Calculated properties

[rev-vdW-DF2] transfer of an acetylacetonate ligand from Rh(acac)(CO)2* to the Rh(111) surface, leaving Rh(CO)2*, acac: acetylacetonate (remark: the barrier may be too low, as DFT didn't follow the whole path; DFT didn't follow the whole path): Rh-O separation at the saddle point for the dissociating bond = 2.63 Å, ν‡ (magnitude of the imaginary frequency, fixed slab) = 121 cm-1, net Bader charge of the adsorbate at the transition state = -0.81 e, zero-point energy correction to the forward activation energy = -0.05 eV